DFT results

monoclinic Nb8C2N (space group #12) by r2SCAN => resistivity times mean free path along worst axis 17.1 ×10⁻¹⁶ Ω m²
rhombohedral Ba3Ga3As5 (space group #167) by r2SCAN+rVV10 => nearest neighbours (Ga–As) 2.41 Å, nearest neighbours (Ba–As) 3.20 Å
tetragonal Nb2Ni (space group #140) by r2SCAN => nearest neighbours (Ni–Ni) 2.43 Å, nearest neighbours (Nb–Ni) 2.63 Å
tetragonal Ba2Al2Sn5 (space group #123) by r2SCAN => electrons per atom (filled shells, Ba 5p) 6.0, band centre from the Fermi level (filled shells, Ba 5p) -13.65 eV, electrons per atom (filled shells, Al 3p) 2.3, band centre from the Fermi level (filled shells, Al 3p) -3.41 eV, electrons per atom (filled shells, Sn 5s) 1.6, band centre from the Fermi level (filled shells, Sn 5s) -6.83 eV
rhombohedral Na2Pt(BO3)2 (space group #148) by r2SCAN shifted to the HSE06 gap => refractive index at long wavelengths 1.97, electronic permittivity 3.87, refractive index at 589 nm 2.03, birefringence at long wavelengths 0.198, birefringence at 589 nm 0.235, Abbe number 19
CaYPd2 (space group P4/mmm) by r2SCAN => colour CIELAB (L*) 81, colour CIELAB (a*) 1, colour CIELAB (b*) 20, colour CIELAB (C*) 20
tetragonal K2LiTaO4 (space group #82) by r2SCAN shifted to the HSE06 gap => refractive index at 589 nm (across c) 1.72, refractive index at 589 nm (along c) 1.70
orthorhombic Sc3IrGa2AlGe2 (space group #38) by r2SCAN => absorption of a small sphere in water (400 to 700 nm) 8.8 μm²/μm³, absorption of a small sphere in water (700 to 1350 nm) 3.4 μm²/μm³
monoclinic Ce2Tc2Ge2C (space group #12) by r2SCAN => states at the Fermi level 0.75 per eV per atom
tetragonal KVCl4 (space group #82) by HSE06 => computed band gap 3.43 eV
Ca2Au9Zn2Sn (space group C222) by r2SCAN => formation energy -0.43 eV per atom
tetragonal La2Cu4InAl3 (space group #115) by r2SCAN => interband ε2 (3 eV) 7.9, interband ε2 (5 eV) 8.7
trigonal SrAlPuO6 (space group #163) by r2SCAN => electron mass (in the ab plane) 11 m_e, electron mass (along c) 45 m_e
SrCuW2O8 (space group P-1) by r2SCAN shifted to the HSE06 gap => onset of direct absorption at 1 per μm 3.77 eV, computed onset above band gap 0.12 eV, onset of direct absorption at 10 per μm 3.77 eV, direct absorption at 589 nm 0.00 per μm, efficiency of an ideal solar cell 0.5 μm thick by direct absorption 0.3 %
monoclinic Ni2RuIr (space group #8) by r2SCAN => formation energy 0.05 eV per atom
monoclinic PtGeAs (space group #14) by r2SCAN => hydrostatic bulk modulus 136 GPa
YPtCuGe2 (space group I-4m2) by r2SCAN (remark: metallic, and in good metals electrons carry most of the heat) => bulk over shear modulus 2.80, longitudinal sound speed 4.46 km/s, transverse sound speed 2.19 km/s, mean sound speed 2.46 km/s, Debye temperature 282 K, minimum lattice thermal conductivity 0.73 W/(m K)
Sr2Pt4Sn3As (space group P-4m2) by r2SCAN => electrons per atom (filled shells, As 4s) 1.8, band centre from the Fermi level (filled shells, As 4s) -11.44 eV, electrons per atom (filled shells, As 4p) 3.7, band centre from the Fermi level (filled shells, As 4p) -3.89 eV
monoclinic Hf4ZrMo (space group #12) by r2SCAN => mean interband ε2 from 800 to 2500 nm 42
BaMg2Ir (space group Cmcm) by r2SCAN => volume 26.1 Å³ per atom
rhombohedral NiF3 (space group #148) by r2SCAN+U => electron density of states mass 7.1 m_e, effective density of conduction states at 300 K 4.7e+20 per cm³, distance to the next conduction band of its spin 0.15 eV, distance to the conduction bottom of the other spin 0.57 eV, hole mass 7.4 m_e, hole density of states mass 9.7 m_e
tetragonal SrZn2In2 (space group #139) by r2SCAN => unscreened plasma energy of free electrons 6.20 eV, least unscreened plasma energy over polarisations 5.81 eV, lowest plasmon 11.28 eV, plasmonic quality −ε1/ε2 at 633 nm 0.45, sunlight absorbed by an opaque piece 36 %, daylight through a 10 nm film 26 %
triclinic IrAg2Sn8 (space group #2) by r2SCAN => states at the Fermi level per eV per atom of its element (Ir 5d) 0.47, states at the Fermi level per eV per atom of its element (Ag 4d) 0.066, states at the Fermi level per eV per atom of its element (Sn 5s) 0.072, states at the Fermi level per eV per atom of its element (Sn 5p) 0.37
tetragonal MgNiO2 (space group #141) by r2SCAN+U => electron density of states mass 4.3 m_e, effective density of conduction states at 300 K 2.2e+20 per cm³, distance to the next conduction band of its spin 0.06 eV, hole mass 1.8 m_e, hole density of states mass 7.5 m_e, effective density of valence states at 300 K 5.2e+20 per cm³